DFT results

Task: estimate the r²SCAN+rVV10 result for the reaction Si3H8 → SiH2(SiH3)* + SiH3* on amorphous HfO₂ surface bearing 6.7 OH groups per nm² (surface cell area 1.19 nm²) (remark: one patch of a glass that a learned potential made; other bonds change too).
Answer: Si-O distance at the transition state (a bond that the reaction forms) 1.74 Å, Si-Hf distance at the transition state (a bond that the reaction forms) 3.20 Å, Si-Si distance at the transition state (a bond that the reaction breaks) 2.54 Å and lower bound on the transition state's imaginary frequency 73 cm-1